{"formula": "NaYOsH6", "sg": "F-43m, cubic", "case": "under an applied pressure of 8 GPa", "xc": "HSE06", "calculated minimum vertical band gap [eV]": 4.321}
{"formula": "Rb2LiBi", "sg": "Cmcm, orthorhombic", "xc": "PBEsol", "calculated minimum vertical band gap [eV]": 0.534}